First-principles data

Compound, Symmetry, Functional, Result
Ti2Ga3Al3, Pmmm, DFT-r2SCAN, ε_2 at 0.5 eV excluding the intraband (Drude) term 63; ε_2 at 0.75 eV excluding the intraband (Drude) term 41; ε_2 at 1 eV excluding the intraband (Drude) term 23; ε_2 at 1.25 eV excluding the intraband (Drude) term 16; ε_2 at 1.5 eV excluding the intraband (Drude) term 13; ε_2 at 2 eV excluding the intraband (Drude) term 15
In7AuCa2, "P-4m2, tetragonal", DFT-r2SCAN, ε_2 at 3 eV excluding the intraband (Drude) term 13; ε_2 at 5 eV excluding the intraband (Drude) term 3.8
In2Pd9Ca, "P4/mmm, tetragonal", DFT-r2SCAN, ε_2 at 0.5 eV excluding the intraband (Drude) term 75; ε_2 at 0.75 eV excluding the intraband (Drude) term 64; ε_2 at 1 eV excluding the intraband (Drude) term 37; ε_2 at 1.25 eV excluding the intraband (Drude) term 24; ε_2 at 1.5 eV excluding the intraband (Drude) term 24; ε_2 at 2 eV excluding the intraband (Drude) term 21
Zn2Cu6Ca3, "Im-3m, cubic", DFT-r2SCAN, ε_2 at 0.5 eV excluding the intraband (Drude) term 101; ε_2 at 0.75 eV excluding the intraband (Drude) term 47; ε_2 at 1 eV excluding the intraband (Drude) term 26; ε_2 at 1.25 eV excluding the intraband (Drude) term 20; ε_2 at 1.5 eV excluding the intraband (Drude) term 12; ε_2 at 2 eV excluding the intraband (Drude) term 8.6
La2Zn4InGa3, P-4m2, DFT-r2SCAN, ε_2 at 3 eV excluding the intraband (Drude) term 18; ε_2 at 5 eV excluding the intraband (Drude) term 8.2
Ag2MgSc, "Fm-3m, cubic", DFT-r2SCAN, ε_2 at 3 eV excluding the intraband (Drude) term 5.6; ε_2 at 5 eV excluding the intraband (Drude) term 9.4
CaCu8Zn4, I4/mmm, DFT-r2SCAN, ε_2 at 3 eV excluding the intraband (Drude) term 7.9; ε_2 at 5 eV excluding the intraband (Drude) term 4.9
Sc6SnBi2Te3, C2/m, r²SCAN+rVV10, ε_2 at 0.5 eV excluding the intraband (Drude) term 4.5; ε_2 at 0.75 eV excluding the intraband (Drude) term 7.4; ε_2 at 1 eV excluding the intraband (Drude) term 8.9; ε_2 at 1.25 eV excluding the intraband (Drude) term 10; ε_2 at 1.5 eV excluding the intraband (Drude) term 12; ε_2 at 2 eV excluding the intraband (Drude) term 12
InTe3, "Cmcm, orthorhombic", r²SCAN+rVV10, ε_2 at 3 eV excluding the intraband (Drude) term 13; ε_2 at 5 eV excluding the intraband (Drude) term 4.3
Al4Au3La2Ge, "P-4m2, tetragonal", DFT-r2SCAN, ε_2 at 0.5 eV excluding the intraband (Drude) term 69; ε_2 at 0.75 eV excluding the intraband (Drude) term 47; ε_2 at 1 eV excluding the intraband (Drude) term 33; ε_2 at 1.25 eV excluding the intraband (Drude) term 17; ε_2 at 1.5 eV excluding the intraband (Drude) term 16; ε_2 at 2 eV excluding the intraband (Drude) term 18
K2RbTe3, "Cmcm, orthorhombic", r²SCAN+rVV10, ε_2 at 0.5 eV excluding the intraband (Drude) term 0.80; ε_2 at 0.75 eV excluding the intraband (Drude) term 0.19; ε_2 at 1 eV excluding the intraband (Drude) term 0.05; ε_2 at 1.25 eV excluding the intraband (Drude) term 0.08; ε_2 at 1.5 eV excluding the intraband (Drude) term 0.16; ε_2 at 2 eV excluding the intraband (Drude) term 0.11
Au8In2Al, Immm, DFT-r2SCAN, ε_2 at 3 eV excluding the intraband (Drude) term 8.2; ε_2 at 5 eV excluding the intraband (Drude) term 4.0
Nb4SnC2As, P-6m2, DFT-r2SCAN, ε_2 at 0.5 eV excluding the intraband (Drude) term 64; ε_2 at 0.75 eV excluding the intraband (Drude) term 57; ε_2 at 1 eV excluding the intraband (Drude) term 29; ε_2 at 1.25 eV excluding the intraband (Drude) term 27; ε_2 at 1.5 eV excluding the intraband (Drude) term 27; ε_2 at 2 eV excluding the intraband (Drude) term 20
TaTiGeC, "P63mc, hexagonal", DFT-r2SCAN, ε_2 at 3 eV excluding the intraband (Drude) term 14; ε_2 at 5 eV excluding the intraband (Drude) term 12
In2TeCl, "Pmmn, orthorhombic", r²SCAN+rVV10, ε_2 at 0.5 eV excluding the intraband (Drude) term 2.0; ε_2 at 0.75 eV excluding the intraband (Drude) term 1.5; ε_2 at 1 eV excluding the intraband (Drude) term 0.86; ε_2 at 1.25 eV excluding the intraband (Drude) term 1.9; ε_2 at 1.5 eV excluding the intraband (Drude) term 4.7; ε_2 at 2 eV excluding the intraband (Drude) term 8.8
Zn6SrBa5, "Cmmm, orthorhombic", DFT-r2SCAN, ε_2 at 0.5 eV excluding the intraband (Drude) term 43; ε_2 at 0.75 eV excluding the intraband (Drude) term 32; ε_2 at 1 eV excluding the intraband (Drude) term 27; ε_2 at 1.25 eV excluding the intraband (Drude) term 17; ε_2 at 1.5 eV excluding the intraband (Drude) term 11; ε_2 at 2 eV excluding the intraband (Drude) term 13
Sn2Au2Ag, "Immm, orthorhombic", DFT-r2SCAN, ε_2 at 0.5 eV excluding the intraband (Drude) term 78; ε_2 at 0.75 eV excluding the intraband (Drude) term 51; ε_2 at 1 eV excluding the intraband (Drude) term 50; ε_2 at 1.25 eV excluding the intraband (Drude) term 46; ε_2 at 1.5 eV excluding the intraband (Drude) term 27; ε_2 at 2 eV excluding the intraband (Drude) term 14
Pt2Ni2GeSi, "P4mm, tetragonal", DFT-r2SCAN, ε_2 at 3 eV excluding the intraband (Drude) term 14; ε_2 at 5 eV excluding the intraband (Drude) term 11
CaPd5Ga2, Immm, DFT-r2SCAN, ε_2 at 3 eV excluding the intraband (Drude) term 11; ε_2 at 5 eV excluding the intraband (Drude) term 4.6
Ga4Cu2NiSr, "R-3m, rhombohedral", DFT-r2SCAN, ε_2 at 0.5 eV excluding the intraband (Drude) term 38; ε_2 at 0.75 eV excluding the intraband (Drude) term 28; ε_2 at 1 eV excluding the intraband (Drude) term 28; ε_2 at 1.25 eV excluding the intraband (Drude) term 20; ε_2 at 1.5 eV excluding the intraband (Drude) term 15; ε_2 at 2 eV excluding the intraband (Drude) term 11
Hf3CTe, "Cmcm, orthorhombic", DFT-r2SCAN, ε_2 at 3 eV excluding the intraband (Drude) term 11; ε_2 at 5 eV excluding the intraband (Drude) term 10
CaHfPd6, P4/mmm, DFT-r2SCAN, ε_2 at 3 eV excluding the intraband (Drude) term 16; ε_2 at 5 eV excluding the intraband (Drude) term 8.1
ScPdPtCu, I-4m2, DFT-r2SCAN, ε_2 at 0.5 eV excluding the intraband (Drude) term 4.1; ε_2 at 0.75 eV excluding the intraband (Drude) term 12; ε_2 at 1 eV excluding the intraband (Drude) term 21; ε_2 at 1.25 eV excluding the intraband (Drude) term 28; ε_2 at 1.5 eV excluding the intraband (Drude) term 26; ε_2 at 2 eV excluding the intraband (Drude) term 26
Sn3Pd2Ba3, "Cmcm, orthorhombic", DFT-r2SCAN, ε_2 at 3 eV excluding the intraband (Drude) term 9.4; ε_2 at 5 eV excluding the intraband (Drude) term 5.1